DFT results

DFT (PBEsol) gives monoclinic NaLiY2S4 (space group C2/m) a lattice parameter a of 12.85 Å, a lattice parameter b of 3.901 Å, a cell parameter along the c axis of 6.760 Å and a conventional-cell β of 99.93 °. PW91 predicts that trigonal AuCu5Sn6 (space group P-3m1) has an electronic density of states near the Fermi level (within about 0.4 eV) of 0.347 states/eV per atom.